DFT (PBEsol) predicts that diffusion of the interstitial N along the Σ3 (112)[1-10] symmetric tilt grain boundary in CsCl-type NiAl (remark: not checked against measurements) has a segregation energy relative to the same defect in bulk NiAl (negative = favourable) of -0.65 eV.